[HSE06] Cs2 Se4 Sn2 Sr1 (No. 12): theoretical electronic band gap = 1.23 eV
[r2SCAN] (11-20) Bi2 O6 U1 surface (No. 164), 5.8 Å thick film: valence band maximum below the vacuum level = 6.07 eV
[PET-OMat-S+D3(BJ) (machine-learned potential)] Al2 Ba2 Ca1 P4 (No. 12): heat of formation = -1.01 eV atom⁻¹
[HSE06] (010) N1 S1 Sc4 surface (No. 12), 8.4 Å thick film: density of states within about 0.2 eV of the Fermi energy = 0.631 states/eV per atom
[HSE06] Cd2 Pb4 Sn1 Te7 (No. 8): theoretical largest E_g near the Fermi energy = 0.484 eV, theoretical energy separation between the highest filled and lowest empty states = 0.484 eV
[HSE06] Ba3 Nb2 O9 Sr1 (No. 164), H incorporated on the O sublattice (H_O) (6-fold site), sublattice concentration 1/18 (remark: doubtful): total magnetic moment per cell = 0.500 Bohr magnetons, largest on-site spin moment = 0.178 Bohr magnetons
[HSE06] (010) Br2 O2 Pb4 S1 surface (No. 12), 4.1 Å thick film: theoretical electronic band gap = 3.11 eV
[PBEsol] Co3 Ga1 Mn2 (No. 164), Al incorporated on the Ga sublattice (Al_Ga), sublattice concentration 1/6: density of states within about 0.4 eV of the Fermi energy = 0.706 states/eV per atom, spin polarization near the Fermi level = 72.14 %, total magnetic moment per cell = 48.02 Bohr magnetons, largest on-site spin moment = 2.633 Bohr magnetons
[rVV10] BSe (P-3m1), sheet, 2 layers: CBM effective mass = 0.33 m₀
[vdW-DF3-opt2] inverse perovskite Sc3InN: density of states within about 0.4 eV of the Fermi energy = 0.472 states/eV per atom
[PBEsol] Pd2 Ta1 (No. 71), Fe incorporated on the Pd sublattice (Fe_Pd), sublattice concentration 1/18: ΔE_sub = 1.30 eV
[r2SCAN+SOC] Cr3Pd2 (I4/mmm), (110) surface, 5.9 Å film (remark: doubtful): theoretical electronic band gap = 0.00 eV